Computed values

Task: estimate the HLE17 result for TiWS2Se2 in P-3m1.
Answer: density of electronic states g(E) within roughly 0.4 eV on either side of the Fermi level 0.348 states/eV per atom

Task: estimate the optPBE-vdW result for NiAlCl₆ in C2/m, #12 (biaxially strained by +3% in the (100) plane).
Answer: density of electronic states g(E) within roughly 0.4 eV on either side of the Fermi level 0.332 states/eV per atom, spin polarization around the Fermi energy 79.36 % and largest on-site spin moment 0.680 Bohr magnetons

Q: What does r2SCAN+SOC give for ZrTa₂W₈ in C2/m, #12?
A: The density of electronic states g(E) within roughly 0.4 eV on either side of the Fermi level is 0.497 states/eV per atom.

Task: estimate the LDA result for Sc₂Al₃SiGe in P-1, #2 (ordered, space group P-1, 0% unlike pairs).
Answer: density of electronic states g(E) within roughly 0.4 eV on either side of the Fermi level 0.312 states/eV per atom

Q: What does revTPSS give for Hf₂CN in P4/mmm, #123?
A: The density of electronic states g(E) within roughly 0.4 eV on either side of the Fermi level is 0.206 states/eV per atom.

Task: estimate the HSE06 result for In₃N₂Sb in P31m, #157 ([0001] axis strained uniaxially by +1%).
Answer: density of electronic states g(E) within roughly 0.4 eV on either side of the Fermi level 0.157 states/eV per atom

Q: What does PBEsol give for MnNi₂Al₃ in P4/mmm, #123?
A: The density of electronic states g(E) within roughly 0.4 eV on either side of the Fermi level is 0.476 states/eV per atom and the largest on-site spin moment is 2.057 Bohr magnetons.

Q: What does r2SCAN give for CrPt₅P in P4/mmm, #123 (FM spin arrangement)?
A: The density of electronic states g(E) within roughly 0.4 eV on either side of the Fermi level is 0.671 states/eV per atom, the spin polarization around the Fermi energy is 63.88 % and the largest on-site spin moment is 3.446 Bohr magnetons.

Task: estimate the r2SCAN result for Zr5Ti3Co2Ag6 in I4mm (at 10 GPa).
Answer: density of electronic states g(E) within roughly 0.4 eV on either side of the Fermi level 0.860 states/eV per atom, spin polarization around the Fermi energy 15.71 % and largest on-site spin moment 1.265 Bohr magnetons

Q: What does HISS give for La₂YMn₄Sn₄ in Immm, #71 (under 4 GPa pressure) (remark: not the ground state)?
A: The density of electronic states g(E) within roughly 0.4 eV on either side of the Fermi level is 0.452 states/eV per atom, the spin polarization around the Fermi energy is -53.44 % and the largest on-site spin moment is 4.465 Bohr magnetons.

Task: estimate the WC result for manganese tetraboride in Immm, #71 (UUD spin structure).
Answer: density of electronic states g(E) within roughly 0.4 eV on either side of the Fermi level 0.174 states/eV per atom, spin polarization around the Fermi energy 0.91 % and largest on-site spin moment 0.602 Bohr magnetons

Q: What does r2SCAN give for HfZrB in P2/m?
A: The density of electronic states g(E) within roughly 0.4 eV on either side of the Fermi level is 0.561 states/eV per atom.